Calculations on tetragonal PdCrLa₂As₂O₂ (space group P4̄m2) with HSE06 hybrid DFT yield a calculated VBM–CBM gap of 0.0 eV.
Calculations on monoclinic CuLa₃O₆ (space group P2/m) with HSE06 hybrid DFT yield a calculated VBM–CBM gap of 2.3 eV.